Si (space group Fd$\bar{3}$m), O on Si's site at the Frank partial of interstitial type, Burgers vector 1/3⟨111⟩, line along ⟨110⟩, fault plane (111), core structure: 5/7 ring, with every atom fourfold, one defect per 15.4 Å of line; r2SCAN meta-GGA (remark: this method missed its lab check); segregation energy to the dislocation for charge state 0, sign chosen so that positive means attraction: 2.14 eV
GaSb (space group F$\bar{4}$3m), interstitial O at the Sb core of the 90° Shockley partial, Burgers vector 1/6⟨112⟩, line along ⟨110⟩, glide plane (111), core structure: glide set, with the double-period reconstruction, one defect per 17.3 Å of line; dielectric-dependent r²SCAN hybrid on r²SCAN geometries (remark: the same calculation in r2SCAN missed its lab check in Si; an electronic state is unsure); segregation energy to the dislocation for charge state 0, sign chosen so that positive means attraction: 0.72 eV
GaAs (space group F-43m), Ge on Ga's site at the Ga core of the Lomer edge dislocation, Burgers vector 1/2⟨110⟩, line along ⟨110⟩, glide plane (001), core structure: 5/7 ring, one defect per 16.0 Å of line; HSE06 on r²SCAN geometries (remark: the same calculation in r2SCAN missed its lab check in Si; includes the potential of a charged line, which depends on the cell; the crystal between the cell's cores is strongly sheared); segregation energy to the dislocation for charge state +1, sign chosen so that positive means attraction: 1.05 eV
SiC (space group P6$_3$mc), interstitial Li at the threading edge (a-type) dislocation, 4H polytype, Burgers vector 1/3⟨11-20⟩, line along [0001], glide plane (1-100), lowest core structure found, one defect per 10.1 Å of line; dielectric-dependent r²SCAN hybrid on r²SCAN geometries (remark: the same calculation in r2SCAN missed its lab check in Si; the clean core has a lower form, which was corrected for; may not be converged with the cell's size; a better reconstructed core would probably bind less); defect–dislocation interaction energy at E$_F$ = E$_g$/2 above the VBM, attraction counted as positive, charge -1 at the core and +1 in bulk: 2.92 eV
GaN (space group P6$_3$mc), P on N's site at the threading edge (a-type) dislocation, Burgers vector 1/3⟨11-20⟩, line along [0001], glide plane (1-100), core structure: 8 ring, one defect per 10.4 Å of line; dielectric-dependent r²SCAN hybrid on r²SCAN geometries (remark: the same calculation in r2SCAN missed its lab check in Si; the clean core has a lower form, which was corrected for; the core shifts or is rebuilt, so it depends on the defects' spacing); segregation energy to the dislocation for charge state 0, sign chosen so that positive means attraction: 3.04 eV
GaP (space group F-43m), Si on Ga's site at the P core of the Lomer edge dislocation, Burgers vector 1/2⟨110⟩, line along ⟨110⟩, glide plane (001), core structure: 5/7 ring, one defect per 15.4 Å of line; HSE06 on r²SCAN geometries (remark: the same calculation in r2SCAN missed its lab check in Si; includes the potential of a charged line, which depends on the cell; the crystal between the cell's cores is strongly sheared); segregation energy to the dislocation for charge state +1, sign chosen so that positive means attraction: 0.30 eV
Ge (space group Fd$\bar{3}$m), Bi on Ge's site at the Lomer edge dislocation, Burgers vector 1/2⟨110⟩, line along ⟨110⟩, glide plane (001), core structure: 5/7 ring, one defect per 16.1 Å of line; HSE06 on r²SCAN geometries (remark: the same calculation in r2SCAN missed its lab check in Si; an electronic state is unsure; the crystal between the cell's cores is strongly sheared); segregation energy to the dislocation for charge state +1, sign chosen so that positive means attraction: 0.70 eV
InP (space group F$\bar{4}$3m), Cd on In's site at the P core of the 90° Shockley partial, Burgers vector 1/6⟨112⟩, line along ⟨110⟩, glide plane (111), core structure: glide set, with the double-period reconstruction, one defect per 16.7 Å of line; dielectric-dependent r²SCAN hybrid on r²SCAN geometries (remark: the same calculation in r2SCAN missed its lab check in Si; includes the potential of a charged line, which depends on the cell); segregation energy to the dislocation for charge state -1, sign chosen so that positive means attraction: 0.61 eV
ZnSe (space group F$\bar{4}$3m), Cu on Zn's site at the Se core of the 30° Shockley partial, Burgers vector 1/6⟨112⟩, line along ⟨110⟩, glide plane (111), lowest core structure found, one defect per 16.0 Å of line; r2SCAN meta-GGA (remark: this method missed its lab check in Si; the core shifts or is rebuilt, so it depends on the defects' spacing); segregation energy to the dislocation for charge state 0, sign chosen so that positive means attraction: 0.36 eV
AlN (space group P63mc), Fe on Al's site at the perfect basal screw dislocation, Burgers vector 1/3⟨11-20⟩, line along ⟨11-20⟩, core structure: shuffle set, in the middle of a six-membered ring, one defect per 12.4 Å of line; r2SCAN meta-GGA (remark: this method missed its lab check in Si); defect–dislocation interaction energy at E$_F$ = E$_g$/2 above the VBM, attraction counted as positive, charge -1 at the core and 0 in bulk: 0.68 eV; segregation energy to the dislocation for charge state +1, sign chosen so that positive means attraction: 1.06 eV; segregation energy to the dislocation for charge state 0, sign chosen so that positive means attraction: 0.59 eV; segregation energy to the dislocation for charge state -1, sign chosen so that positive means attraction: 1.32 eV; segregation energy to the dislocation for charge state -2, sign chosen so that positive means attraction: 1.91 eV
Ta (space group Im-3m), Ge on Ta's site at the ⟨100⟩ edge dislocation, Burgers vector ⟨100⟩, line along ⟨011⟩, glide plane (011), one defect per 9.3 Å of line; r²SCAN on PBEsol geometries (remark: this method missed its lab check); binding energy to the dislocation (positive = attractive): 1.94 eV
C (space group Fd$\bar{3}$m), Sn on C's site at the Lomer edge dislocation, Burgers vector 1/2⟨110⟩, line along ⟨110⟩, glide plane (001), core structure: 5/7 ring, one defect per 10.1 Å of line; HSE06 on r²SCAN geometries (remark: the same calculation in r2SCAN missed its lab check in Si; the crystal between the cell's cores is strongly sheared); binding energy to the dislocation (positive = attractive) at a Fermi level 0.03 eV above the VBM: 8.79 eV; binding energy to the dislocation (positive = attractive) at a Fermi level 4.49 eV above the VBM: 8.79 eV